First-principles data

[r²SCAN+rVV10] Fe2NiO2F4 (space group C2/m, no. 12): largest atomic moment = 3.79 μB, magnetisation = 0.96 T, lead of parallel spins over the best other order = -94 meV per magnetic atom
[r2SCAN] PtNaRbAs2 (space group Cmme, no. 67): formation energy = -0.54 eV/atom
[HSE06] Na3SbSe3 (space group Pm-3m): calculated band gap = 0.00 eV
[HSE06] AuRbBr3 (space group C2/m, no. 12): calculated least direct gap = 0.94 eV
[r²SCAN+U] NiCuF5 (space group P-1, no. 2): volume = 13.6 Å³/atom
[r2SCAN] Co2IO6 (space group P42nm): formation energy = -0.77 eV/atom
[AMSET in r²SCAN with spin-orbit coupling] LaCuOS (space group P4/nmm), temperature: 300, carriers: holes, doping: 19: mobility of holes at 300 K by AMSET = 10 cm²/(V s), Seebeck coefficient with 10¹⁹ holes per cm³ at 300 K by AMSET = 374 μV/K, peak power factor with holes at 300 K by AMSET = 21.2 μW/(cm K²) [lab value: hole mobility 0.5 cm²/(V s) (ZrCuSiAs type)]
[r2SCAN] ReTa (space group Pm-3m, no. 221): bulk modulus = 299 GPa